Computed values

DFT (r2SCAN) gives LaPt$_2$Sn$_2$ (P4/nmm) a theoretical E$_g$ of 0.00 eV.
VASP (PBEsol) predicts that a crystal of GaAs grown at anion share 0 and a temperature of 400 °C, with magnesium doping of 10^17 per cm³ (remark: an upper limit) has a common logarithm of the compensating charge per cubic centimetre of 12.
DFT (r2SCAN) predicts that CsLaTiO4 (Pnma) has a theoretical density of 5.42 g cm⁻³, an energy relative to the most stable decomposition products of 81 meV atom⁻¹ and a cohesive energy (E$_{coh}$) of 6.09 eV atom⁻¹.
Our DFT code (r2SCAN, Freysoldt) predicts that fourfold F beside Si in HfO2 at Δμ(O) = −1 eV has a trap depth of the first electron of 0.853 eV and an optical trap depth E$_{opt}$ for the first electron of 2.91 eV.